We ran LAK + Boltzmann transport with a constant relaxation time on SnZnCa in P63/mmc (after r2SCAN structural relaxation) (remark: the same calculation in r2SCAN missed its lab check on Hall coefficients for a constant mean free path; the mean Hall coefficient's sign depends on the scattering that is assumed; so anisotropic that a polycrystal's value can lie far from the mean) and found that its ordinary Hall effect (OHE) coefficient in a weak a-axis magnetic field at 295 K (negative for electrons) is 79.1 ×10⁻¹⁰ m³/C, its ordinary Hall coefficient R0 in the low-field limit (T = 295 K, H ∥ c, negative for electrons) is 121 ×10⁻¹⁰ m³/C and its ordinary RH at 295 K (low-field limit, directional average, negative if electron-like) is 93.1 ×10⁻¹⁰ m³/C.
We ran PBEsol + Boltzmann transport with a constant relaxation time on V3PN in Cmcm (crystal structure from r2SCAN, cell edges a, c, b in order of increasing length) (remark: the same calculation in r2SCAN missed its lab check on Hall coefficients for a constant mean free path) and found that its ordinary Hall effect (OHE) coefficient in a weak a-axis magnetic field at 295 K (negative for electrons) is -0.759 ×10⁻¹⁰ m³/C, its ordinary low-field Hall coefficient RH for B ∥ b at 295 K (negative for electrons) is -2.04 ×10⁻¹⁰ m³/C, its ordinary Hall coefficient R0 in the low-field limit (T = 295 K, H ∥ c, negative for electrons) is -3.77 ×10⁻¹⁰ m³/C and its ordinary RH at 295 K (low-field limit, directional average, negative if electron-like) is -2.19 ×10⁻¹⁰ m³/C.
We ran r2SCAN + Boltzmann transport with a constant mean free path on RuScP in P-62m (after r2SCAN structural relaxation) (remark: this method missed its lab check; so anisotropic that a polycrystal's value can lie far from the mean) and found that its ordinary Hall effect (OHE) coefficient in a weak a-axis magnetic field at 295 K (negative for electrons) is -2.97 ×10⁻¹⁰ m³/C, its ordinary Hall coefficient R0 in the low-field limit (T = 295 K, H ∥ c, negative for electrons) is 52.6 ×10⁻¹⁰ m³/C and its ordinary RH at 295 K (low-field limit, directional average, negative if electron-like) is 15.5 ×10⁻¹⁰ m³/C.
When CoZr6As2 in P-62m (after r2SCAN structural relaxation) is calculated with PBEsol + Boltzmann transport with a constant mean free path (remark: the same calculation in r2SCAN missed its lab check; so anisotropic that a polycrystal's value can lie far from the mean), the ordinary Hall effect (OHE) coefficient in a weak a-axis magnetic field at 295 K (negative for electrons) is -0.067 ×10⁻¹⁰ m³/C, the ordinary Hall coefficient R0 in the low-field limit (T = 295 K, H ∥ c, negative for electrons) is 7.91 ×10⁻¹⁰ m³/C and the ordinary RH at 295 K (low-field limit, directional average, negative if electron-like) is 2.59 ×10⁻¹⁰ m³/C.
We ran r2SCAN+SOC + Boltzmann transport with a constant mean free path on Al9Co2Sr in P6/mmm (after r2SCAN structural relaxation) (remark: the same calculation in r2SCAN missed its lab check) and found that its ordinary Hall effect (OHE) coefficient in a weak a-axis magnetic field at 295 K (negative for electrons) is 12.9 ×10⁻¹⁰ m³/C, its ordinary Hall coefficient R0 in the low-field limit (T = 295 K, H ∥ c, negative for electrons) is 6.58 ×10⁻¹⁰ m³/C and its ordinary RH at 295 K (low-field limit, directional average, negative if electron-like) is 10.8 ×10⁻¹⁰ m³/C.
When Ir4Ba3Ge16 in I4/mmm (after r2SCAN structural relaxation) is calculated with r2SCAN+SOC + Boltzmann transport with a constant relaxation time (remark: the same calculation in r2SCAN missed its lab check on Hall coefficients for a constant mean free path; a component's sign depends on the scattering that is assumed), the ordinary Hall effect (OHE) coefficient in a weak a-axis magnetic field at 295 K (negative for electrons) is 17.9 ×10⁻¹⁰ m³/C, the ordinary Hall coefficient R0 in the low-field limit (T = 295 K, H ∥ c, negative for electrons) is 3.73 ×10⁻¹⁰ m³/C and the ordinary RH at 295 K (low-field limit, directional average, negative if electron-like) is 13.2 ×10⁻¹⁰ m³/C.
We ran LAK + Boltzmann transport with a constant mean free path on Re3P4 in C2/m (r2SCAN-optimized geometry with lattice parameters b < c < a) (remark: the same calculation in r2SCAN missed its lab check; the mean Hall coefficient's sign depends on the scattering that is assumed; so anisotropic that a polycrystal's value can lie far from the mean) and found that its ordinary RH at 295 K (low-field limit, directional average, negative if electron-like) is -0.595 ×10⁻¹⁰ m³/C.
We ran HSE06 + Boltzmann transport with a constant mean free path on GaCuHf in P63/mmc (after r2SCAN structural relaxation) (remark: the same calculation in r2SCAN missed its lab check; the lattice has imaginary phonons at 295 K in one or more functionals) and found that its ordinary Hall effect (OHE) coefficient in a weak a-axis magnetic field at 295 K (negative for electrons) is 1.16 ×10⁻¹⁰ m³/C, its ordinary Hall coefficient R0 in the low-field limit (T = 295 K, H ∥ c, negative for electrons) is 4.58 ×10⁻¹⁰ m³/C and its ordinary RH at 295 K (low-field limit, directional average, negative if electron-like) is 2.30 ×10⁻¹⁰ m³/C.
We ran r2SCAN+SOC + Boltzmann transport with a constant relaxation time on Al12W in Im-3 (after r2SCAN structural relaxation) (remark: the same calculation in r2SCAN missed its lab check on Hall coefficients for a constant mean free path) and found that its ordinary RH (295 K, B → 0) is -4.83 ×10⁻¹⁰ m³/C.
We ran r2SCAN + Boltzmann transport with electron-phonon scattering on Nb2CP MAX phase (remark: this method missed its lab check on Hall coefficients for a constant mean free path) and found that its ordinary Hall effect (OHE) coefficient in a weak a-axis magnetic field at 295 K (negative for electrons) is -2.69 ×10⁻¹⁰ m³/C, its ordinary Hall coefficient R0 in the low-field limit (T = 295 K, H ∥ c, negative for electrons) is -1.09 ×10⁻¹⁰ m³/C, its ordinary RH at 295 K (low-field limit, directional average, negative if electron-like) is -2.16 ×10⁻¹⁰ m³/C and its phonon-limited Hall mobility at 295 K from direction-averaged transport coefficients is 12 cm²/(V s).
We ran PBEsol + Boltzmann transport with a constant relaxation time on Na3Cu4S4 in Pbam (r2SCAN structure, axes c < a < b) (remark: the same calculation in r2SCAN missed its lab check on Hall coefficients for a constant mean free path; the mean Hall coefficient's sign depends on the scattering that is assumed; so anisotropic that a polycrystal's value can lie far from the mean; numerically unsure, as it hardly conducts in one direction) and found that its ordinary Hall effect (OHE) coefficient in a weak a-axis magnetic field at 295 K (negative for electrons) is -3.74 ×10⁻¹⁰ m³/C, its ordinary low-field Hall coefficient RH for B ∥ b at 295 K (negative for electrons) is -9.91 ×10⁻¹⁰ m³/C, its ordinary Hall coefficient R0 in the low-field limit (T = 295 K, H ∥ c, negative for electrons) is 9.99 ×10⁻¹⁰ m³/C and its ordinary RH at 295 K (low-field limit, directional average, negative if electron-like) is -1.22 ×10⁻¹⁰ m³/C.
We ran r2SCAN + Boltzmann transport with a constant relaxation time on Al4Ba7Ge9 in Fmm2 (r²SCAN geometry, c < a < b setting) (remark: this method missed its lab check on Hall coefficients for a constant mean free path; so anisotropic that a polycrystal's value can lie far from the mean) and found that its ordinary Hall effect (OHE) coefficient in a weak a-axis magnetic field at 295 K (negative for electrons) is 15.0 ×10⁻¹⁰ m³/C, its ordinary low-field Hall coefficient RH for B ∥ b at 295 K (negative for electrons) is 3.23 ×10⁻¹⁰ m³/C, its ordinary Hall coefficient R0 in the low-field limit (T = 295 K, H ∥ c, negative for electrons) is -35.2 ×10⁻¹⁰ m³/C and its ordinary RH at 295 K (low-field limit, directional average, negative if electron-like) is -5.68 ×10⁻¹⁰ m³/C.